DFT results

KZrF5 (Immm) by DFT (LDA) (remark: doubtful: it includes the strain energy of another functional's geometry) → energy of formation -3.78 eV/atom
In6P2As3Sb (P2/m) by DFT-PBEsol → bulk modulus 71 GPa
Ca2Pt3Sn (R-3m), Au_{Pt}, 1 out of 12 by DFT-r2SCAN → density of states within about 0.4 eV of the Fermi level 0.421 states/eV per atom
Y6MoO12 (R-3) by DFT (LDA) (remark: doubtful: it includes the strain energy of another functional's geometry) → energy of formation -3.68 eV/atom
ZrSnS4 (Pmc2_1), 2D slab, 1L by HLE17 → ionization energy 8.24 eV
La2Pt5Zn5 (Pmmm), neutral Pt vacancy (next to 4 Pt and 4 Zn), 24-atom cell, from the pure elements by DFT-r2SCAN → defect formation energy 1.87 eV
Mg5Pd (P4/mmm) by DFT-r2SCAN → lattice constant a 3.236 Å, lattice constant c 11.57 Å, density 3.125 g/cm³, mean distance to the nearest neighbour 2.932 Å, shortest distance between two atoms 2.731 Å
Ag2HfCl6, Va_{Cl}^0 in a sheet, simulation box of 36 atoms by DFT-r2SCAN → ionization energy 5.29 eV